SiH(NMe2)3 adsorbed on bare Si(100), with buckled dimers (p(2×2)), coverage 0.85 per nm², intact by r²SCAN+rVV10 (remark: at best metastable, as a reacted form is lower in r2SCAN+rVV10) -> surface distortion energy 0.70 eV, energy cost of distorting the adsorbate from its free geometry to its adsorbed geometry 1.02 eV, adsorbate-slab interaction energy, excluding deformation energies -3.85 eV, change in nonlocal dispersion energy on adsorption -0.70 eV
N2O(ads) on dehydrated amorphous SiO2, 1.4 free OH per 100 Å², strained Si exposed, coverage 0.69 per nm², intact by r²SCAN+rVV10 (remark: one small patch, and a learned potential made the glass; the surface is metastable, as it has a lower form) -> surface distortion energy 0.02 eV, energy cost of distorting the adsorbate from its free geometry to its adsorbed geometry 0.00 eV, adsorbate-slab interaction energy, excluding deformation energies -0.37 eV, change in nonlocal dispersion energy on adsorption -0.19 eV, change in zero-point vibrational energy on adsorption 0.03 eV, maximum adsorbate vibrational wavenumber (harmonic approximation) 2355 cm⁻¹
TiI4 adsorbed on Ru(0001) precovered with 1 ML H in fcc hollows, coverage 0.99 per nm², intact by r²SCAN+rVV10 -> surface distortion energy 0.00 eV, energy cost of distorting the adsorbate from its free geometry to its adsorbed geometry 0.00 eV, adsorbate-slab interaction energy, excluding deformation energies -0.72 eV, change in nonlocal dispersion energy on adsorption -0.58 eV, change in zero-point vibrational energy on adsorption 0.00 eV, maximum adsorbate vibrational wavenumber (harmonic approximation) 330 cm⁻¹
ZrCp(NMe2)3 adsorbed on Si0.5Ge0.5(100)-(2×1), with one H on each dimer atom, coverage 0.82 per nm², intact by r²SCAN+rVV10 (remark: one random arrangement of the alloy) -> surface distortion energy 0.01 eV, energy cost of distorting the adsorbate from its free geometry to its adsorbed geometry 0.02 eV, adsorbate-slab interaction energy, excluding deformation energies -0.70 eV, change in nonlocal dispersion energy on adsorption -0.55 eV
N2H4 adsorbed on bare Ir(111), coverage 0.98 per nm², intact by r²SCAN+rVV10 -> surface distortion energy 0.10 eV, energy cost of distorting the adsorbate from its free geometry to its adsorbed geometry 0.44 eV, adsorbate-slab interaction energy, excluding deformation energies -2.40 eV, change in nonlocal dispersion energy on adsorption -0.36 eV, change in zero-point vibrational energy on adsorption 0.10 eV, maximum adsorbate vibrational wavenumber (harmonic approximation) 3494 cm⁻¹
HfCp(NMe2)3 adsorbed on Ge(100)-(2×1), with one H on each dimer atom, coverage 0.78 per nm², intact by r²SCAN+rVV10 -> surface distortion energy 0.01 eV, energy cost of distorting the adsorbate from its free geometry to its adsorbed geometry 0.03 eV, adsorbate-slab interaction energy, excluding deformation energies -0.72 eV, change in nonlocal dispersion energy on adsorption -0.57 eV
hexafluoroacetylacetone (enol) adsorbed on bare monoclinic HfO2(-111), coverage 0.76 per nm², intact by r²SCAN+rVV10 (remark: at best metastable, as a reacted form is lower in r2SCAN+rVV10) -> surface distortion energy 1.76 eV, energy cost of distorting the adsorbate from its free geometry to its adsorbed geometry 3.13 eV, adsorbate-slab interaction energy, excluding deformation energies -7.45 eV, change in nonlocal dispersion energy on adsorption -0.71 eV
ZrCl4 adsorbed on fluorinated β-Ga2O3(010), with 2.9 terminal F and 8.7 bridging F per nm², coverage 0.73 per nm², intact by r²SCAN+rVV10 (remark: the surface is metastable, as it has a lower form; a bond of the surface opens) -> surface distortion energy 3.23 eV, energy cost of distorting the adsorbate from its free geometry to its adsorbed geometry 3.57 eV, adsorbate-slab interaction energy, excluding deformation energies -9.15 eV, change in nonlocal dispersion energy on adsorption -0.67 eV, change in zero-point vibrational energy on adsorption 0.06 eV, maximum adsorbate vibrational wavenumber (harmonic approximation) 406 cm⁻¹
H2S adsorbed on a free monolayer of MoS2, coverage 0.72 per nm², intact by r²SCAN+rVV10 -> surface distortion energy 0.00 eV, energy cost of distorting the adsorbate from its free geometry to its adsorbed geometry 0.00 eV, adsorbate-slab interaction energy, excluding deformation energies -0.16 eV, change in nonlocal dispersion energy on adsorption -0.11 eV, change in zero-point vibrational energy on adsorption 0.02 eV, maximum adsorbate vibrational wavenumber (harmonic approximation) 2705 cm⁻¹
iPrOH adsorbed on hydroxylated monoclinic ZrO2(-111), with 4.5 bridging OH per nm², coverage 0.75 per nm², intact by r²SCAN+rVV10 (remark: a bond of the surface opens) -> surface distortion energy 0.73 eV, energy cost of distorting the adsorbate from its free geometry to its adsorbed geometry 0.26 eV, adsorbate-slab interaction energy, excluding deformation energies -2.39 eV, change in nonlocal dispersion energy on adsorption -0.33 eV
HI adsorbed on hydroxylated α-Al2O3(0001), with 15.3 bridging OH per nm², coverage 0.73 per nm², intact by r²SCAN+rVV10 (remark: at best metastable, as a reacted form is lower in r2SCAN+rVV10) -> surface distortion energy 0.02 eV, energy cost of distorting the adsorbate from its free geometry to its adsorbed geometry 0.00 eV, adsorbate-slab interaction energy, excluding deformation energies -0.45 eV, change in nonlocal dispersion energy on adsorption -0.17 eV, change in zero-point vibrational energy on adsorption 0.04 eV, maximum adsorbate vibrational wavenumber (harmonic approximation) 2210 cm⁻¹
HBr adsorbed on a free-standing hexagonal BN monolayer, coverage 0.74 per nm², intact by r²SCAN+rVV10 -> surface distortion energy 0.01 eV, energy cost of distorting the adsorbate from its free geometry to its adsorbed geometry 0.00 eV, adsorbate-slab interaction energy, excluding deformation energies -0.21 eV, change in nonlocal dispersion energy on adsorption -0.09 eV, change in zero-point vibrational energy on adsorption 0.03 eV, maximum adsorbate vibrational wavenumber (harmonic approximation) 2434 cm⁻¹
BF3 adsorption on TiN(111) carrying a complete O overlayer in the positions of the next N plane, coverage 1.08 per nm², intact by r²SCAN+rVV10 (remark: an idealized termination) -> surface distortion energy 0.01 eV, energy cost of distorting the adsorbate from its free geometry to its adsorbed geometry 0.03 eV, adsorbate-slab interaction energy, excluding deformation energies -0.40 eV, change in nonlocal dispersion energy on adsorption -0.19 eV, change in zero-point vibrational energy on adsorption 0.02 eV, maximum adsorbate vibrational wavenumber (harmonic approximation) 1429 cm⁻¹
HBr on the AlN(0001) surface with 3/4 ML NH2 and 1/4 ML NH3 on the top Al atoms, coverage 1.00 per nm², intact by r²SCAN+rVV10 (remark: the slab has an unscreened polarization field; at best metastable, as a reacted form is lower in r2SCAN+rVV10) -> surface distortion energy 0.00 eV, energy cost of distorting the adsorbate from its free geometry to its adsorbed geometry 0.00 eV, adsorbate-slab interaction energy, excluding deformation energies -0.22 eV, change in nonlocal dispersion energy on adsorption -0.11 eV, change in zero-point vibrational energy on adsorption 0.03 eV, maximum adsorbate vibrational wavenumber (harmonic approximation) 2570 cm⁻¹
AlMe2Cl adsorbed on bare θ-TaN(0001), ending in Ta, coverage 1.12 per nm², intact by r²SCAN+rVV10 (remark: the surface is metastable, as it has a lower form; at best metastable, as a reacted form is lower in r2SCAN+rVV10) -> surface distortion energy 0.19 eV, energy cost of distorting the adsorbate from its free geometry to its adsorbed geometry 0.58 eV, adsorbate-slab interaction energy, excluding deformation energies -3.41 eV, change in nonlocal dispersion energy on adsorption -0.55 eV
N2H4 adsorbed on bare amorphous InGaZnO4, coverage 0.86 per nm², intact by r²SCAN+rVV10 (remark: one small patch, and a learned potential made the glass) -> surface distortion energy 0.47 eV, energy cost of distorting the adsorbate from its free geometry to its adsorbed geometry 0.12 eV, adsorbate-slab interaction energy, excluding deformation energies -2.76 eV, change in nonlocal dispersion energy on adsorption -0.19 eV, change in zero-point vibrational energy on adsorption 0.11 eV, maximum adsorbate vibrational wavenumber (harmonic approximation) 3522 cm⁻¹
N2 adsorbed on hydroxylated anatase TiO2(001), with 4.7 terminal OH per nm², coverage 0.78 per nm², intact by r²SCAN+rVV10 (remark: the real surface's reconstruction is left out) -> surface distortion energy 0.00 eV, energy cost of distorting the adsorbate from its free geometry to its adsorbed geometry 0.00 eV, adsorbate-slab interaction energy, excluding deformation energies -0.18 eV, change in nonlocal dispersion energy on adsorption -0.08 eV, change in zero-point vibrational energy on adsorption 0.02 eV, maximum adsorbate vibrational wavenumber (harmonic approximation) 2433 cm⁻¹
Cl2 adsorbed on β-Si3N4(0001) carrying 6.0 F atoms and 6.0 NH groups per square nanometre, coverage 0.67 per nm², intact by r²SCAN+rVV10 -> surface distortion energy 0.01 eV, energy cost of distorting the adsorbate from its free geometry to its adsorbed geometry 0.00 eV, adsorbate-slab interaction energy, excluding deformation energies -0.35 eV, change in nonlocal dispersion energy on adsorption -0.18 eV, change in zero-point vibrational energy on adsorption 0.02 eV, maximum adsorbate vibrational wavenumber (harmonic approximation) 547 cm⁻¹
AlCl3/Cu(100), clean surface, coverage 0.99 per nm², intact by r²SCAN+rVV10 -> surface distortion energy 0.06 eV, energy cost of distorting the adsorbate from its free geometry to its adsorbed geometry 1.33 eV, adsorbate-slab interaction energy, excluding deformation energies -3.30 eV, change in nonlocal dispersion energy on adsorption -0.45 eV, change in zero-point vibrational energy on adsorption 0.00 eV, maximum adsorbate vibrational wavenumber (harmonic approximation) 510 cm⁻¹
SiH3(NEt2) adsorbed on bare W(110), coverage 0.88 per nm², intact by r²SCAN+rVV10 -> surface distortion energy 0.20 eV, energy cost of distorting the adsorbate from its free geometry to its adsorbed geometry 2.24 eV, adsorbate-slab interaction energy, excluding deformation energies -6.25 eV, change in nonlocal dispersion energy on adsorption -0.72 eV
HNMe2 adsorbed on hydroxylated wurtzite ZnO(0001), with 5.6 bridging OH per nm², coverage 0.92 per nm², intact by r²SCAN+rVV10 (remark: the slab has an unscreened polarization field; a bond of the surface opens) -> surface distortion energy 0.62 eV, energy cost of distorting the adsorbate from its free geometry to its adsorbed geometry 0.03 eV, adsorbate-slab interaction energy, excluding deformation energies -1.78 eV, change in nonlocal dispersion energy on adsorption -0.33 eV